crystal & symmetry & case & functional & volume [Å³ per atom] \\
\hline
NbRuBi & F$\bar{4}$3m, #216 & - & optB88-vdW & 21.2 \\
In3AlP2As2 & P3m1 & -3% uniaxial strain along [1-100] & GGA-PBEsol & 25.0 \\
LiHgBiF$_{6}$ & P3, #143 & - & r²SCAN & 12.2 \\
ZrSn$_{2}$S$_{5}$Se & P3m1, #156 & biaxial ε$_{∥}$ = +0.8%, (0001) plane & sX-LDA & 23.0 \\
HgInSbS & Cm, #8 & - & HSE06 & 30.9 \\
CaAl$_{2}$Te$_{4}$ & Cccm, #66 & - & PET-OMat-S (machine-learned potential) & 32.5 \\
InGaZnO$_{4}$ & R3m, #160 & biaxial ε$_{∥}$ = -2%, (0001) plane & PET-OMat-S (machine-learned potential) & 11.9 \\
Pt$_{2}$RhCu$_{5}$ & I4/mmm, #139 & - & r²SCAN & 12.8 \\
In2NSb & P3m1 & - & r²SCAN & 22.8 \\
PtNi$_{5}$ & P$\bar{6}$m2, #187 & - & LDA & 11.2 \\
Cu$_{2}$InAlTeSe$_{3}$ & P1, #1 & - & GGA-PBEsol & 23.9 \\
SrSn4Se5 & Immm & - & HISS & 28.0 \\